monoclinic MgMnIn4Se3S5 (Cm) by PET-OMat-S (machine-learned potential) => enthalpy of formation -0.64 eV atom⁻¹